A boron-for-carbon substitution (BC) (site 2 of 2) in RbKPdC2 (P3m1, No. 156) (substituted fraction x = 1/12) was studied in r2SCAN (remark: doubtful), where its net spin moment of the cell equals 1 μB and its largest spin moment on one atom equals 0.245 μB.

Within PBEsol, a bismuth-for-germanium substitution (BiGe) in wurtz-stannite Ag2CdGeS4 (substituted fraction x = 1/4) is found to have a net spin moment of the cell of 0.980 μB and a largest spin moment on one atom of 0.140 μB.

A vanadium-for-titanium substitution (site 1 of 3) in ordered TiPtGe0.4Si0.6 (Imm2, No. 44) (substituted fraction x = 1/10) was studied in PBEsol, where its net spin moment of the cell equals 1 μB and its largest spin moment on one atom equals 0.874 μB.

Within PBEsol, P substituting for O (site 3 of 3) in Ag2SeO3 (P21/c) (4.17% P) is found to have a net spin moment of the cell of 0.966 μB and a largest spin moment on one atom of 0.129 μB.

The neutral molybdenum vacancy (VMo) in CsFeMo2O8 (P-3, No. 147) (36-atom simulation cell) was studied in r2SCAN+rVV10 (remark: not the ground state), where its net spin moment of the cell equals 15 μB and its largest spin moment on one atom equals 4.032 μB.

Within r2SCAN, a cadmium-for-bismuth substitution (CdBi) (site 2 of 2) in CaBi2ZrO6 (R3, No. 146) (substituted fraction x = 1/8) is found to have a net spin moment of the cell of 1 μB and a largest spin moment on one atom of 0.083 μB.

A sulfur-for-oxygen substitution (SO) (site 1 of 3) in FeSeO3F (P2_1/c, No. 14) (substituted fraction x = 1/24) was studied in LDA+U (remark: not the ground state), where its net spin moment of the cell equals 40 μB and its largest spin moment on one atom equals 4.156 μB.

A neutral tungsten antisite on the tellurium site (WTe) (site 2 of 2) in W2MoSe2Te4 (P-6m2, No. 187) (36-atom simulation cell) was studied in r2SCAN+rVV10 (remark: doubtful: the moment doesn't fit the electron count, so bands are partly filled on this k-mesh), where its net spin moment of the cell equals 0.594 μB and its largest spin moment on one atom equals 0.146 μB.

An iron-for-tin substitution (FeSn) (3-fold site) in tritin tetraoxide (P2_1/c, No. 14) (substituted fraction x = 1/12) was studied in PBEsol, where its net spin moment of the cell equals 4 μB and its largest spin moment on one atom equals 3.710 μB.

Within vdW-DF2, a scandium-for-zinc substitution (ScZn) (site 1 of 8) in zinc(II) sulfide (P3m1, No. 156) (substituted fraction x = 1/24) (remark: doubtful: the moment doesn't fit the electron count, so bands are partly filled on this k-mesh) is found to have a net spin moment of the cell of 0.873 μB and a largest spin moment on one atom of 0.535 μB.

Within HSE06, a manganese-for-cobalt substitution (MnCo) in CoPt3 (P-6m2, No. 187) (substituted fraction x = 1/9) (remark: doubtful) is found to have a net spin moment of the cell of 28.45 μB.

Ba substituting for Rb (site 2 of 2) in Rb4KH5 (R-3m) (1 in 12) was studied in HSE06 (remark: doubtful), where its net spin moment of the cell equals 0.500 μB and its largest spin moment on one atom equals 0.025 μB.